Simulation summary

Crystal & Space group & Method & DOS near EF (about ±0.4 eV) [states/eV per atom] \\
\hline
Ba2AuSb & P4/mmm & AM05 & 0.348 \\